We ran DFT-HSE06 on lead uranate (PbUO<sub>4</sub>) in No. 166 and found that its calculated electronic band gap is 3.09 eV. We ran DFT-HSE06 on tungsten trioxide (WO<sub>3</sub>) in No. 183 and found that its calculated electronic band gap is 3.68 eV. Experiment gives WO3 (P21/c) a band gap of 2.8 eV (approximate). We ran DFT-r2SCAN on VAcO<sub>4</sub> in No. 141 and found that its calculated electronic band gap is 3.52 eV. When Ga<sub>2</sub>Si<sub>4</sub>O<sub>11</sub> in No. 1 is calculated with DFT-r2SCAN, the calculated electronic band gap is 5.17 eV. When yttrium fluoroselenide (YSeF) in No. 59 is calculated with DFT-HSE06, the calculated electronic band gap is 2.88 eV. When Ba2TaSbO6 in Fm-3m is calculated with r2SCAN+rVV10, the calculated electronic band gap is 2.00 eV. When Sr2SBr2 in P-3m1 is calculated with DFT-HSE06, the calculated electronic band gap is 4.53 eV. When iron(III) selenide (Fe<sub>2</sub>Se<sub>3</sub>) in No. 44 is calculated with DFT-r2SCAN, the calculated electronic band gap is 0.64 eV.